Simulation summary

At the r2SCAN+U ΔSCF, scaled to measurement level, LiSrBr3 (Pnma) shows an estimated E_abs (Eu²⁺, lowest 4f→5d) of 3.16 eV.